| crystal | space group | functional | result |
|---|---|---|---|
| Cu2NiSe3 | Cc | DFT-r2SCAN | copper 3d occupation number per atom 9.6; DOS-weighted average of E − E$_F$ over occupied Cu 3d states -2.54 eV; nickel 3d occupation number per atom 8.6; DOS-weighted average of E − E$_F$ over occupied Ni 3d states -2.38 eV; selenium 4p occupation number per atom 4.7; DOS-weighted average of E − E$_F$ over occupied Se 4p states -3.46 eV |
| tetragonal FeRuAl$_2$ | P4/mmm | DFT-r2SCAN | calculated band gap 0.00 eV |
| tetragonal Y$_2$TiIr$_4$P$_3$ | P-4m2 | DFT-r2SCAN | CIELAB lightness L* 71; CIELAB a* -3; b* (CIELAB color) -4; CIELAB chroma C* 5 |
| KSnF3 | P-1 | DFT-r2SCAN | K$_0$ 19 GPa |
| rhombohedral Na$_4$U$_3$HfN$_8$ | R-3m | DFT-r2SCAN | net magnetic moment μ 0.00 μ_B/atom |
| monoclinic LiY$_2$AgTe$_4$ | P2/m | r2SCAN+rVV10 | mean energy of the filled tellurium 5p states measured from the valence band edge -2.25 eV |
| Rb2Cd2USe4 | C2/m, No. 12 | r2SCAN+rVV10 | closest Cd–Se contact distance 2.72 angstrom; closest U–Se contact distance 2.78 angstrom; closest Rb–Se contact distance 3.36 angstrom |
| CdAlNpO6 | P-31c | DFT-r2SCAN | average electron effective mass 21.00 m_e |